With PBEsol, we obtain for La3Ag2NiSn3 in P-62m a lowest optical phonon at the zone centre (negative if imaginary) of 74.63 cm⁻¹.